We ran DFT (r2SCAN) on a Cd(In) center in indium gallium zinc oxide (space group R3m) and found that its r_min(Cd–O), charge state q = -1 is 2.30 angstrom and its Δr(Cd) from the lattice site, q = -1 is 0.04 angstrom.